First-principles data

formula  space group  case  method  remark  result
the reaction IrCp(CO)2(g) + 2 H2O(g) → Ir(s) + 3/4 CpH(g) + 3/4 CO2(g) + 5/2 CO(g) + 9/4 H2(g)  -  -  rev-vdW-DF2  this method missed its lab check, putting depositions too far uphill  electronic reaction energy 2.53 eV; reaction free energy with each gas at 1 bar (200 °C) -0.03 eV; reaction free energy with each gas at 1 bar (300 °C) -0.45 eV; reaction free energy with each gas at 1 bar (400 °C) -0.87 eV
amorphous Ta2O5 with 4.7 OH per nm²  -  reaction [C4H9S]* + MoCl5 → Cl* + [C4H9S]MoCl4 at a full inhibitor layer of butanethiol (bound by BuSH + OH* → C4H9S* + H2O; 3.1 per nm²), 1.27 nm² cell, gas at 10 Pa  transition-state theory on r2SCAN+rVV10  not checked against measurements; a higher saddle may lie on the way; from a constrained structure, not a true saddle; one patch of a glass that a learned potential made; other bonds change too; the products lie above the transition state; the slab has a lower form; with estimated vibrations  log10 of the reaction probability per collision (400 °C) 0.0
tetragonal LaOsSi3  I4mm  r2SCAN-optimized geometry  HSE06  -  product ρλ of resistivity and mean free path (constant mean free path, along a) 23.0 ×10⁻¹⁶ Ω m²; product ρλ of resistivity and mean free path (constant mean free path, along c) 12.6 ×10⁻¹⁶ Ω m²; product ρλ of resistivity and mean free path (constant mean free path, from the conductivity's mean over directions) 18.0 ×10⁻¹⁶ Ω m²
the CsCl-type RuAl(110) / about 10 Å of melt-quenched Ti3SiN4 / CsCl-type RuAl(110) junction  -  the lowest in energy of 3 small samples, listed from the bottom up, close-packed rows parallel  r2SCAN  a learned potential made the glass  mean Bader charge of the interlayer's Ti atoms 1.81 e; mean Bader charge of the interlayer's N atoms -1.83 e; mean Bader charge of the interlayer's Si atoms 2.36 e
gaseous BF(NH2)2⁺  -  doublet, cation of: diaminofluoroborane  ωB97X-D3(BJ)  -  zero-point energy 1.622 eV; lowest harmonic wavenumber 306 cm-1; highest harmonic wavenumber 3623 cm-1
β-Si3N4(0001) with 6.0 NH2/nm² and 6.0 NH/nm²  -  band of the N-H stretch of weakly hydrogen-bonded NH bonded to two Si (3 modes per cell) at the reacting site before the step N-H* + Hf(OMe)4 → N-Hf(OMe)3* + MeOH, simulation cell of 1.5 nm²  PBEsol  not checked against measurements; rough, from few k-points  infrared intensity (per cell, summed over both in-plane directions) 1300 km/mol
dissociation of adsorbed C2H5 into adsorbed CH3 and CH2 on the Si-terminated Mo3Si(110) surface  -  -  rev-vdW-DF2  this method missed its lab check  activation barrier from the adsorbed reactant 1.89 eV
Al-for-Si substitution at the CSL interface of tetragonal WSi2(110) and TiN(111) (Ti-terminated)  -  most favorable segregation site, 1 solute per 0.71 nm², supercell with 4:9 surface cells, rotation angle 0.2°, in-plane strains in TiN of 1.2% and 0.4%  r2SCAN  an idealized interface, with no sites tried inside the TiN  shortest Al-Si distance from the solute 2.58 Å; shortest Al-W distance from the solute 2.64 Å; shortest Al-Ti distance from the solute 2.75 Å; shortest Al-N distance from the solute 3.51 Å; Bader charge of the Al solute 1.58 e; Hirshfeld magnetic moment of the Al solute 0.00 μB
amorphous InGaZnO4 (cooled at 270 K/ps)  -  In atom (neighbours O at 2.03, 2.05, 2.21, 2.25 and 2.31 Å; nearest metal Ga at 2.88 Å; 2.4 Å from the defect) at an O vacancy (charge +2; the missing O was bonded to 2 In and 2 Zn; nearest metals In at 2.2 Å, In at 2.4 Å, Zn at 2.7 Å, Zn at 2.9 Å and Zn at 3.1 Å)  HSE06 ΔSCF on r2SCAN geometries  not checked against measurements; a learned potential made the glass; without the cell's charged background, about 0.2 eV higher per unit of positive charge  core-level In 3d binding-energy shift (relative to its element's mean in the defect-free film) 0.62 eV
Si  -  Sc_i defect, charge +2, spin 1/2, about C3v symmetry, nucleus: Si with 4 Si at 2.34 to 2.48 Å and 1 Sc at 2.83 Å, 2.83 Å from the atom with the most spin, mean of 3 alike  HSE06  -  net spin on the atom (in its Voronoi cell) 0.068 electrons; net s spin on the atom (in its PAW sphere) 0.001 electrons; net p spin on the atom (in its PAW sphere) 0.022 electrons
otherwise bare Si0.5Ge0.5(001)-2×1 surface, biaxially strained by −2.0% to match the in-plane lattice of Si  -  reaction H* + H* → H2(g) (recombinative desorption) at the two atoms of one dimer (Ge-H and Ge-H), surface supercell of 2.36 nm²  RPBE//r2SCAN+rVV10  not checked against measurements; one random arrangement of the alloy; other bonds change too; the surface rearranged as it relaxed  reaction energy (to the separated products) 0.66 eV; reaction energy (to the adsorbed products, before desorption) 0.69 eV; desorption energy of the gaseous product -0.03 eV
bare Mo(110)  -  reaction Mo(CO)6 → Mo(CO)5* + CO* at a full inhibitor layer of butanoic acid (bound by nPrCOOH → C4H7O* + O* + ½ H2; 3.9 per nm²), 1.54 nm² cell  optB88-vdW//r2SCAN+rVV10  not checked against measurements; an unconfirmed saddle; the inhibitors move aside, over an unknown barrier  transition-state energy (relative to the separated reactants) 1.31 eV; activation barrier (from the adsorbed state) 1.93 eV; shift of the transition-state energy by the inhibitor (inhibited less uninhibited surface, each at its best site) 5.62 eV